With HSE06 on r²SCAN geometries, we obtain for an In atom (bonded to 5 O at 2.10 to 2.17 Å) in amorphous indium-zinc oxide (5:1 In:Zn) (melt-quench model no. 6, without defects) (remark: such values missed their lab check, which had only other elements; a learned potential made the glass) a ¹¹⁵In nuclear quadrupole coupling constant (C_Q) of 297 MHz.

Calculations on an In atom (bonded to 5 O at 2.09 to 2.22 Å) in amorphous indium-gallium oxide (1:2 In:Ga) (melt-quench model no. 8, without defects) with HSE06 on r²SCAN geometries (remark: such values missed their lab check, which had only other elements; a learned potential made the glass) yield a ¹¹⁵In nuclear quadrupole coupling constant (C_Q) of -203 MHz.

With LAK on r²SCAN geometries, we obtain for an In atom (bonded to 4 O; to 6 O without the defect; 3.59 Å from the defect) at an O vacancy holding two H (charge 0; as two H on metals; the missing O was bonded to 2 In and 2 Ga; nearest metals Ga at 1.6 Å, Ga at 1.9 Å, In at 2.9 Å, In at 3.4 Å and In at 3.5 Å) in amorphous In-Ga-Zn oxide (In:Ga:Zn = 3:2:1) (remark: such values missed their lab check, which had only other elements; a learned potential made the glass; includes a lasting rearrangement of the glass) a ¹¹⁵In nuclear quadrupole coupling constant (C_Q) of 247 MHz.

With DFT-r2SCAN, we obtain for an In atom (bonded to 6 O at 2.15 to 2.27 Å) in amorphous 3:1:1 indium-gallium-zinc oxide (melt-quench model no. 5, without defects) (remark: such values missed their lab check, which had only other elements; a learned potential made the glass) a ¹¹⁵In nuclear quadrupole coupling constant (C_Q) of 203 MHz and a quadrupolar asymmetry of 0.38.

With LAK on r²SCAN geometries, we obtain for an In atom (bonded to 6 O; 3.98 Å from the defect) at an O vacancy (charge +2; the missing O was bonded to 1 In and 2 Ga; nearest metals In at 2.2 Å, Ga at 2.4 Å, Ga at 2.8 Å, Ga at 2.9 Å and Zn at 3.0 Å) in amorphous 1:3:2 indium-gallium-zinc oxide (remark: such values missed their lab check, which had only other elements; a learned potential made the glass) a ¹¹⁵In nuclear quadrupole coupling constant (C_Q) of -179 MHz.

Calculations on an In atom (bonded to 6 O; 3.40 Å from the defect) at interstitial H (charge +1; as a hydroxyl; nearest metals In at 2.5 Å, Ga at 2.6 Å, In at 2.6 Å, Ga at 2.8 Å and In at 2.8 Å) in amorphous indium-gallium oxide (2:1 In:Ga) with HSE06 on r²SCAN geometries (remark: such values missed their lab check, which had only other elements; a learned potential made the glass) yield a ¹¹⁵In nuclear quadrupole coupling constant (C_Q) of -210 MHz.

With DFT-r2SCAN, we obtain for an In atom (bonded to 6 O at 2.10 to 2.28 Å) in amorphous indium-zinc oxide (2:1 In:Zn) (melt-quench model no. 5, without defects) (remark: such values missed their lab check, which had only other elements; a learned potential made the glass) a ¹¹⁵In nuclear quadrupole coupling constant (C_Q) of 156 MHz and a quadrupolar asymmetry of 0.85.

With HSE06 on r²SCAN geometries, we obtain for an In atom (bonded to 6 O at 2.12 to 2.30 Å) in amorphous 1:2:1 indium-gallium-zinc oxide (melt-quench model no. 6, without defects) (remark: such values missed their lab check, which had only other elements; a learned potential made the glass; the sign means little, as η is near 1) a ¹¹⁵In nuclear quadrupole coupling constant (C_Q) of 194 MHz.

With DFT-r2SCAN, we obtain for an In atom (bonded to 6 O at 2.13 to 2.32 Å) in amorphous In-Ga oxide (In:Ga = 1:5) (defect-free, quenched sample 8) (remark: such values missed their lab check, which had only other elements; a learned potential made the glass) a ¹¹⁵In nuclear quadrupole coupling constant (C_Q) of -138 MHz and a quadrupolar asymmetry of 0.58.

With LAK on r²SCAN geometries, we obtain for an In atom (bonded to 5 O; 2.95 Å from the defect) at an O vacancy holding two H (charge +2; as one H on metal and a hydroxyl; the missing O was bonded to 2 In and 1 Ga; nearest metals Ga at 1.8 Å, In at 2.3 Å, In at 2.9 Å, In at 3.7 Å and Ga at 3.7 Å) in amorphous In-Ga oxide (In:Ga = 1:1) (remark: such values missed their lab check, which had only other elements; a learned potential made the glass) a ¹¹⁵In nuclear quadrupole coupling constant (C_Q) of 376 MHz.

Calculations on an In atom (bonded to 5 O; 3.33 Å from the defect) at an O vacancy (charge 0; the missing O was bonded to 2 In and 1 Zn; nearest metals Zn at 1.6 Å, In at 1.7 Å, In at 1.8 Å, In at 3.3 Å and Zn at 3.6 Å) in amorphous indium-zinc oxide (1:2 In:Zn) with HSE06 on r²SCAN geometries (remark: such values missed their lab check, which had only other elements; a learned potential made the glass) yield a ¹¹⁵In nuclear quadrupole coupling constant (C_Q) of 137 MHz.

Calculations on an In atom (bonded to 4 O; 2.73 Å from the defect) at interstitial H (charge +1; as a hydroxyl; nearest metals Ga at 2.4 Å, In at 2.6 Å, In at 2.7 Å, In at 2.9 Å and In at 3.1 Å) in amorphous In-Ga oxide (In:Ga = 3:1) with HSE06 on r²SCAN geometries (remark: such values missed their lab check, which had only other elements; a learned potential made the glass) yield a ¹¹⁵In nuclear quadrupole coupling constant (C_Q) of 234 MHz.

With LAK on r²SCAN geometries, we obtain for an In atom (bonded to 5 O; 4.00 Å from the defect) at interstitial H (charge -1; as a hydroxyl; nearest metals In at 2.6 Å, In at 2.7 Å, In at 2.7 Å, In at 2.7 Å and In at 2.9 Å) in amorphous In2O3 (a-In2O3) (remark: such values missed their lab check, which had only other elements; a learned potential made the glass; it may ionize in a larger cell; metals trap two of the electrons, and in HSE06 such forms are almost never as stable as charge +1) a ¹¹⁵In nuclear quadrupole coupling constant (C_Q) of -116 MHz.

With LAK on r²SCAN geometries, we obtain for an In atom (bonded to 5 O; 2.51 Å from the defect) at an O vacancy with one H 4.2 Å away (charge +1; as H on metal; the missing O was bonded to 3 In and 1 Zn; the metals nearest to the vacant site are In at 2.0 Å, In at 2.3 Å, In at 2.5 Å, Zn at 2.6 Å and Zn at 2.6 Å) in amorphous indium-zinc oxide (1:1 In:Zn) (remark: such values missed their lab check, which had only other elements; a learned potential made the glass) a ¹¹⁵In nuclear quadrupole coupling constant (C_Q) of 197 MHz.

With LAK on r²SCAN geometries, we obtain for an In atom (bonded to 6 O; 2.33 Å from the defect) at interstitial H (charge -1; as a hydroxyl; nearest metals In at 2.3 Å, Zn at 2.5 Å, In at 2.5 Å, In at 2.7 Å and Zn at 3.0 Å) in amorphous 5:1:3 indium-gallium-zinc oxide (remark: such values missed their lab check, which had only other elements; a learned potential made the glass; metals trap two of the electrons, and in HSE06 such forms are almost never as stable as charge +1; includes a lasting rearrangement of the glass) a ¹¹⁵In nuclear quadrupole coupling constant (C_Q) of 207 MHz.

Calculations on an In atom (bonded to 5 O; 3.12 Å from the defect) at interstitial H (charge -1; as H on metal; nearest metals Ga at 1.6 Å, Ga at 2.1 Å, In at 3.1 Å, Ga at 3.3 Å and Ga at 3.4 Å) in amorphous In-Ga-Zn oxide (In:Ga:Zn = 1:4:1) with LAK on r²SCAN geometries (remark: such values missed their lab check, which had only other elements; a learned potential made the glass; usually not the lowest form at this charge; includes a lasting rearrangement of the glass) yield a ¹¹⁵In nuclear quadrupole coupling constant (C_Q) of 115 MHz.

With LAK on r²SCAN geometries, we obtain for an In atom (bonded to 6 O; 3.77 Å from the defect) at an O vacancy (charge 0; the missing O was bonded to 3 In and 1 Zn; nearest metals In at 1.9 Å, Zn at 2.3 Å, In at 2.4 Å, In at 2.5 Å and Zn at 2.8 Å) in amorphous 2:1:3 indium-gallium-zinc oxide (remark: such values missed their lab check, which had only other elements; a learned potential made the glass; it may ionize in a larger cell) a ¹¹⁵In nuclear quadrupole coupling constant (C_Q) of -207 MHz.

With DFT-r2SCAN, we obtain for an In atom (bonded to 6 O; 3.17 Å from the defect) at an O vacancy holding two H (charge +2; as one H on metal and a hydroxyl; the missing O was bonded to 2 In and 1 Zn; nearest metals In at 1.8 Å, Zn at 2.5 Å, Zn at 2.7 Å, In at 2.8 Å and Zn at 3.2 Å) in amorphous In-Ga-Zn oxide (In:Ga:Zn = 2:1:2) (remark: such values missed their lab check, which had only other elements; a learned potential made the glass; the structure isn't a minimum in HSE06; includes a lasting rearrangement of the glass) a ¹¹⁵In nuclear quadrupole coupling constant (C_Q) of -261 MHz and a quadrupolar asymmetry of 0.34.

With HSE06 on r²SCAN geometries, we obtain for an In atom (bonded to 6 O; 3.47 Å from the defect) at interstitial H (charge -1; as H on metal; nearest metals Ga at 1.6 Å, In at 2.0 Å, Zn at 3.0 Å, Ga at 3.1 Å and In at 3.5 Å) in amorphous 2:3:1 indium-gallium-zinc oxide (remark: such values missed their lab check, which had only other elements; a learned potential made the glass; usually not the lowest form at this charge; includes a lasting rearrangement of the glass) a ¹¹⁵In nuclear quadrupole coupling constant (C_Q) of 183 MHz.

With DFT-r2SCAN, we obtain for an In atom (bonded to 5 O; 3.23 Å from the defect) at an O vacancy (charge 0; the missing O was bonded to 1 In and 2 Zn; nearest metals Zn at 1.7 Å, Zn at 1.8 Å, In at 1.8 Å, In at 3.2 Å and Ga at 3.5 Å) in amorphous 3:1:2 indium-gallium-zinc oxide (remark: such values missed their lab check, which had only other elements; a learned potential made the glass) a ¹¹⁵In nuclear quadrupole coupling constant (C_Q) of -197 MHz and a quadrupolar asymmetry of 0.43.

Calculations on an In atom (bonded to 6 O; 3.59 Å from the defect) at interstitial H (charge +1; as a hydroxyl; nearest metals Zn at 2.4 Å, Ga at 2.7 Å, Zn at 2.8 Å, Ga at 2.8 Å and Zn at 2.9 Å) in underdense amorphous InGaZnO4 of density 5.53 g/cm³ with DFT-r2SCAN (remark: such values missed their lab check, which had only other elements; a learned potential made the glass) yield a ¹¹⁵In nuclear quadrupole coupling constant (C_Q) of 179 MHz and a quadrupolar asymmetry of 0.21.

With LAK on r²SCAN geometries, we obtain for an In atom (bonded to 6 O; 3.56 Å from the defect) at an O vacancy with one H 3.6 Å away (charge -1; as H on metal; the missing O was bonded to 2 In and 2 Zn; the metals nearest to the vacant site are In at 1.8 Å, In at 2.1 Å, Zn at 2.3 Å, Zn at 2.4 Å and In at 3.5 Å) in amorphous 1:1:4 indium-gallium-zinc oxide (remark: such values missed their lab check, which had only other elements; a learned potential made the glass; it may ionize in a larger cell; metals trap two of the electrons, and in HSE06 such forms are almost never as stable as charge +1) a ¹¹⁵In nuclear quadrupole coupling constant (C_Q) of 189 MHz.

With HSE06 on r²SCAN geometries, we obtain for an In atom (bonded to 6 O; 3.99 Å from the defect) at an O vacancy holding one H (charge -1; as H on metal; the missing O was bonded to 2 In and 2 Zn; nearest metals Zn at 1.8 Å, In at 1.9 Å, In at 1.9 Å, Zn at 2.5 Å and Zn at 3.1 Å) in amorphous 5:1:6 indium-gallium-zinc oxide (remark: such values missed their lab check, which had only other elements; a learned potential made the glass; the structure isn't a minimum in HSE06; metals trap two of the electrons, and in HSE06 such forms are almost never as stable as charge +1) a ¹¹⁵In nuclear quadrupole coupling constant (C_Q) of -155 MHz.

Calculations on an In atom (bonded to 6 O; 2.87 Å from the defect) at an O vacancy holding one H (charge -1; as H on metal; the missing O was bonded to 1 In, 2 Ga and 1 Zn; nearest metals Ga at 1.6 Å, Ga at 1.6 Å, Zn at 2.1 Å, In at 2.1 Å and In at 3.7 Å) in amorphous 2:1:1 indium-gallium-zinc oxide with LAK on r²SCAN geometries (remark: such values missed their lab check, which had only other elements; a learned potential made the glass; it may ionize in a larger cell; metals trap two of the electrons, and in HSE06 such forms are almost never as stable as charge +1) yield a ¹¹⁵In nuclear quadrupole coupling constant (C_Q) of -203 MHz.